DFT results

When a neutral vacancy on the Ca sublattice (V_Ca) (3-fold site) in orthorhombic Ca2Si [Pnma, no. 62] (supercell of 24 atoms) is calculated with DFT-HSE06 (remark: doubtful: the moment doesn't fit the electron count, so bands are partly filled on this k-mesh), the calculated largest E_g near the Fermi energy is 0.579 eV, the calculated HOMO-LUMO gap is 0.000 eV, the total spin magnetic moment of the cell is 1.75 μB and the highest spin moment of any atom is 0.266 μB. Experimentally, undoped Ca2Si (Pnma) has a band gap of 0.9 eV (298 K).
When the (110) facet of tetragonal cobalt nickel silicide (CoNiSi4) [I41/amd, no. 141] (slab thickness = 3.8 Å) is calculated with DFT-r2SCAN, the WF is 4.69 eV.
We ran DFT (LDA) on a D03 Fe3Si(110) slab (slab thickness = 7.8 Å) (remark: doubtful: it includes the strain energy of another functional's geometry) and found that its specific surface energy is 2.88 J m⁻².
When the (110) facet of galena (PbS) [Fm-3m, no. 225] (slab thickness = 10.6 Å) is calculated with LAK, the conduction band minimum below the vacuum level is 4.10 eV. Experimentally, PbS (Fm-3m) has an electron affinity of 4.6 eV (300 K).
When tetragonal Ba2CaNBi [P4/mmm, no. 123] is calculated with PBE+D4 (remark: doubtful: the cell and its end members may not have kept one structure), the E_mix (ref. Ba3NBi and Ca3NBi, both Pm-3m) is 55.01 meV per atom.
We ran PET-MAD-S 1.6+D3(BJ) (machine-learned potential) on Mg3ZnGe2Si2N8 [P1] and found that its volume per atom is 11.0 Å^3/atom.
When a 2D form of monoclinic NbWS2Se2 [Cm, no. 8] (number of layers: 3) is calculated with PBE+D3(BJ) (remark: doubtful), the WF is 5.38 eV.
When a (001) film of VNi2 (about 8 Å thick) is calculated with DFT-PBEsol, the electronic DOS in a window of about ±0.2 eV centered on the Fermi energy is 1.424 states/eV per atom.
We ran DFT-PBE on the (110) facet of orthorhombic hafnium titanium silicide (HfTiSi4) [F222, no. 22] (slab thickness = 4.3 Å) (remark: doubtful) and found that its WF is 3.69 eV.
When a hexagonal Y2O3(11-20) slab [P-3m1, no. 164] (slab thickness = 11.0 Å) is calculated with revPBE, the calculated VBM–CBM gap is 2.73 eV. In the lab, bulk Y2O3 (Ia-3) shows a band gap of 5.6 eV (approximate).
We ran r2SCAN+D3(BJ) on monoclinic HfSnTeS3 [Pm, no. 6] and found that its electronic DOS in a window of about ±0.4 eV centered on the Fermi energy is 0.169 states/eV per atom and its E_mix (ref. HfSnS4 and HfSnTe4, both P2/m) is 5.750 meV per atom.
When S on the B site (S_B) in hexagonal ReB2 (substituted fraction x = 1/16) is calculated with DFT-r2SCAN, the electronic DOS in a window of about ±0.4 eV centered on the Fermi energy is 0.152 states/eV per atom.
We ran HSE06@PBE on the (001) facet of open-framework Si (Si24) (H-terminated 12.8 Å slab) and found that its IP is 4.76 eV.
When monoclinic SnSiO4 [C2, no. 5] is calculated with DFT-PBE, the formation enthalpy is -1.98 eV/atom.
When a β-SiC(110) slab (H-terminated 4.6 Å slab) is calculated with PET-OMat-S+D3(BJ) (machine-learned potential), the surface energy referenced to the bulk and molecular H2 is 0.084 J m⁻².
We ran DFT-HSE06 on a rhombohedral MgCdSTe(11-20) slab [R3m, no. 160] (slab thickness = 8.6 Å) and found that its calculated E_g^dir is 2.774 eV.